First-principles data

HSE06 on r²SCAN geometries run on amorphous InGaZnO4 (a-InGaZnO4), In atom (neighbours O at 2.07, 2.16, 2.18 and 2.31 Å; nearest metal Ga at 2.85 Å; 5.14 Å from the defect) with the most spin in its sphere at an O vacancy holding one H (charge 0; as H on metal; the missing O was bonded to 1 In, 1 Ga and 2 Zn; nearest metals Zn at 2.0 Å, Zn at 2.0 Å, Ga at 2.5 Å, In at 2.6 Å and Ga at 3.3 Å) (remark: not checked against measurements; a learned potential made the glass; this method's Ga and In couplings were 30 to 70% too small in two measured radicals; the isotropic part lacks core polarization; this form is never the stable one in HSE06) finished: isotropic ¹¹⁵In HFCC = 3407 MHz, ¹¹⁵In HFCC (smallest-magnitude principal component) = 3318 MHz, principal value of A(¹¹⁵In) with the second-largest magnitude = 3322 MHz, A_max(¹¹⁵In) (hyperfine principal value of largest magnitude) = 3582 MHz